Calculated properties

- (11-20)-oriented rhombohedral PbSiGe2 surface (space group No. 160), 6.3 Å thick: LDA work function Φ 4.46 eV
- (100)-oriented orthorhombic Ba2CdAs2 surface (space group No. 36), 9.1 Å thick: HSE06@PBE electron affinity 2.69 eV
- cubic TaWMo2 (space group No. 225), silver substitutional on molybdenum, 1 of 16 replaced: LAK (remark: doubtful: it includes the strain energy of another functional's geometry) energy of substitution 2.60 eV
- LiAgPdH2 (space group Cmcm): PBEsol DOS within ~0.4 eV of E_F 0.127 states/eV per atom
- monoclinic Hf4ZnSn (space group No. 12): PET-OMat-S (machine-learned potential) atomic volume 21.0 Å³ per atom
- tetragonal GeHf3O8 (space group No. 115), neutral germanium on the hafnium site (site 1 of 2), 24-atom supercell: PBEsol calculated widest DOS gap near the Fermi level E_F 4.459 eV, calculated occupied-unoccupied gap 4.459 eV
- (001)-oriented tetragonal HfSnSe4 surface (space group No. 88), 6.9 Å thick: PBE work function Φ 5.96 eV
- ZrNi2 (space group Fd-3m), neutral Zr vacancy, 24-atom cell: PBE DOS within ~0.4 eV of E_F 0.922 states/eV per atom
- (11-20)-oriented rhombohedral ordered Mg0.5Zn0.5O surface (space group No. 166), 7.4 Å thick: LDA surface formation energy 2.12 J/m²
- orthorhombic KCoO2 (space group No. 67), calcium substitutional on potassium, 1 of 8 replaced: PBEsol a 5.288 Å, cell parameter along the b axis 5.287 Å, lattice parameter c 7.729 Å, avg. dopant–NN distance (5 neighbors) 2.379 Å, relative change in volume per atom -2.637 %
- (001)-oriented ullmannite-type PdSbTe surface, 10.0 Å thick: PBE DOS within ~0.2 eV of E_F 0.426 states/eV per atom
- tetragonal Ru2CoPtAl4 (space group No. 123): PBEsol atomic volume 13.0 Å³ per atom
- orthorhombic CoMgZn3O5 (space group No. 44): rigid-ion Morse (force field) atomic volume 9.2 Å³ per atom
- monoclinic PbGe3STe3 (space group No. 6): rev-vdW-DF2 atomic volume 27.7 Å³ per atom
- chalcopyrite CuGaSe2 (space group I-42d), (110) surface, 8.0 Å film: PBE+U electron affinity 4.20 eV [experiment: CuGaSe2 (I-42d): electron affinity = 4 eV]
- Fe2Co4Ni (space group C2/m): PBEsol ΔH_f 0.03 eV per atom
- (10-11)-oriented hexagonal lanthanum oxide surface, 8.9 Å thick: vdW-DF2 E_vac − E_VBM 2.38 eV
- ZnSiN2 (space group P3m1), (11-20) surface, 7.6 Å film: HSE06@PBE calculated E_g 2.52 eV
- 1T-tin diselenide (space group No. 164), two-dimensional (2D) nanosheet, 1 layer thick: r²SCAN calculated minimum vertical band gap 1.393 eV [experiment: bulk SnSe2 (CdI2 type (C6), P-3m1): smallest direct gap = 1.62 eV (direct transition, optical absorption)]
- MnP-type NiSi (space group Pnma), (001) surface, 5.5 Å film: optB88-vdW work function Φ 4.51 eV [experiment: NiSi (Pnma): work function = 4.84 eV]
- rhombohedral chromium(III) telluride (Cr2Te3) (space group No. 148), (11-20) slab, 10.2 Å thick: PBEsol mean distance to the closest neighbouring atom 2.632 Å, separation of the film's two opposite outermost atomic planes 9.038 Å, shortest nearest-neighbor distance 2.587 Å
- BiInSe3, neutral missing indium atom in a sheet, 20-atom supercell: PBE (remark: doubtful) work function Φ 5.97 eV
- GaAl2PAs2 (space group P3m1), neutral As vacancy (next to 4 Al), 24-atom cell: PBEsol avg. 1NN radial relaxation around the defect (+ outward, − inward) -0.221 Å, largest atomic shift in the host crystal 0.310 Å
- YSc2InN4 (space group I-4m2), (100) surface, 11.6 Å film: HSEsol E_vac − E_VBM 4.26 eV
- (001)-oriented monoclinic CoNiGeSi surface (space group No. 4), 9.2 Å thick: LDA DOS within ~0.2 eV of E_F 0.474 states/eV per atom
- (110)-oriented tetragonal PtAl surface (space group No. 123), 9.0 Å thick: PBEsol work function Φ 4.87 eV
- (001)-oriented ε-dititanium nitride surface, 9.1 Å thick: WC (remark: doubtful: it includes the strain energy of another functional's geometry) surface formation energy 2.94 J/m²
- orthorhombic NaAuCu2Hg2I8 (space group No. 22): PBE average electron effective mass 0.18 mₑ
- HfMoN2 (space group P-6m2), (11-20) surface, 8.8 Å film: PBEsol DOS within ~0.2 eV of E_F 0.442 states/eV per atom
- CuNi2I6 (space group C2/m), sheet, 2 layers: PBE+D3(BJ) (remark: not the ground state) D(E_F) 0.594 states/eV per atom, spin polarization P close to the Fermi level 56.84 %, maximum atom-resolved spin moment 1.154 μB
- rhombohedral ordered Sc0.6Al0.4N (space group No. 166), oxygen substitutional on nitrogen (next to 3 Al and 3 Sc), x_O = 6.67%: PBE a 3.073 Å, lattice parameter c 37.78 Å, avg. dopant–NN distance (6 neighbors) 2.232 Å, relative change in volume per atom -0.145 %
- orthorhombic ordered Zn0.5Hg0.5S0.5Te0.5 (space group No. 25), antimony substitutional on tellurium, 1 of 8 replaced: LDA energy of substitution 1.01 eV